With PBE+SOC, we obtain for hexagonal Au3Cd (P63/mmc, No. 194) (remark: doubtful) an electronic DOS in a window of about ±0.2 eV centered on the Fermi energy of 0.243 states/eV per atom.
Calculations on L12 Pd3Fe (Pm-3m, No. 221) with BLYP yield an electronic DOS in a window of about ±0.2 eV centered on the Fermi energy of 0.909 states/eV per atom, a spin polarization near the Fermi level of -55.67 % and a maximum local spin moment of 3.382 μ_B. As measured, Pd3Fe (Pm-3m) has an ordered moment of 2.7 μB (Cu3Au type, for Fe).
With DFT-PBEsol, we obtain for cubic SrCaFeBiO6 (F-43m, No. 216) an electronic DOS in a window of about ±0.2 eV centered on the Fermi energy of 0.329 states/eV per atom, a spin polarization near the Fermi level of -82.16 % and a maximum local spin moment of 2.422 μ_B.
With DFT-PBEsol, we obtain for cubic MgAuAl (F-43m, No. 216) an electronic DOS in a window of about ±0.2 eV centered on the Fermi energy of 0.409 states/eV per atom and an average electron speed at the Fermi level of 10.07 10⁵ m/s.
Calculations on monoclinic MnFeGaAs (P21, No. 4) (+1.5% biaxial strain in the (010) plane) with DFT-PBEsol yield an electronic DOS in a window of about ±0.2 eV centered on the Fermi energy of 0.663 states/eV per atom, a spin polarization near the Fermi level of -58.00 %, a maximum local spin moment of 2.002 μ_B, an energy relative to the unstrained structure of 4.707 meV per atom and a mean biaxial stress (tension positive) of 3.970 GPa.
With TPSS, we obtain for orthorhombic GeSi3C3Sn (Pmm2, No. 25) (+3% uniaxial strain along [100]) an electronic DOS in a window of about ±0.2 eV centered on the Fermi energy of 0.144 states/eV per atom.
Calculations on cubic Ag3Hg (Pm-3m, No. 221) with revPBE yield an electronic DOS in a window of about ±0.2 eV centered on the Fermi energy of 0.263 states/eV per atom, an average electron speed at the Fermi level of 13.36 10⁵ m/s, a modulus of rigidity (Hill average) of 26.91 GPa, a Hill Young's modulus EH of 73.28 GPa, a C11 of 105.2 GPa and a C12 of 79.98 GPa.
Calculations on orthorhombic WTiO4 (Cmmm, No. 65) with DFT-PBE yield an electronic DOS in a window of about ±0.2 eV centered on the Fermi energy of 0.624 states/eV per atom, a modulus of rigidity (Hill average) of 110.0 GPa and a Hill Young's modulus EH of 285.4 GPa.
With DFT-PBE, we obtain for FeIrNi2 (P-3m1) an electronic DOS in a window of about ±0.2 eV centered on the Fermi energy of 1.312 states/eV per atom, an average electron speed at the Fermi level of 2.490 10⁵ m/s, a spin polarization near the Fermi level of -35.83 %, a maximum local spin moment of 2.737 μ_B, a free-carrier plasma energy averaged over all directions of 5.442 eV and a free-carrier plasma energy in the ab plane of 6.202 eV.
With DFT (LDA), we obtain for 1T-NbTe2 (P-3m1) (-3% biaxial strain in the (0001) plane) an electronic DOS in a window of about ±0.2 eV centered on the Fermi energy of 0.725 states/eV per atom and an average electron speed at the Fermi level of 4.488 10⁵ m/s.
Calculations on tetragonal TiRh (P4/mmm, No. 123) (+3.6% biaxial strain in the (001) plane, other dimensions held) with rSCAN yield an electronic DOS in a window of about ±0.2 eV centered on the Fermi energy of 1.243 states/eV per atom and an average electron speed at the Fermi level of 3.440 10⁵ m/s.
Calculations on orthorhombic Fe7Co (Pmmm, No. 47) with revPBE (remark: doubtful) yield an electronic DOS in a window of about ±0.2 eV centered on the Fermi energy of 1.179 states/eV per atom, a spin polarization near the Fermi level of -0.04 % and a maximum local spin moment of 1.909 μ_B.
Calculations on trigonal LuScMn2O6 (P-3m1, No. 164) with DFT-PBE yield an electronic DOS in a window of about ±0.2 eV centered on the Fermi energy of 0.119 states/eV per atom, a spin polarization near the Fermi level of 37.99 % and a maximum local spin moment of 3.880 μ_B.
With DFT (LDA), we obtain for tetragonal Ba2AsTaO6 (P4/mmm, No. 123) an electronic DOS in a window of about ±0.2 eV centered on the Fermi energy of 0.050 states/eV per atom.
Calculations on orthorhombic VRuO4 (Cmmm, No. 65) (-1% biaxial strain in the (001) plane) with DFT-PBE yield an electronic DOS in a window of about ±0.2 eV centered on the Fermi energy of 0.657 states/eV per atom, an energy relative to the unstrained structure of 2.834 meV per atom and a mean biaxial stress (tension positive) of -3.902 GPa.
With SCAN, we obtain for BiTe (Fm-3m) an electronic DOS in a window of about ±0.2 eV centered on the Fermi energy of 0.701 states/eV per atom and an average electron speed at the Fermi level of 13.53 10⁵ m/s.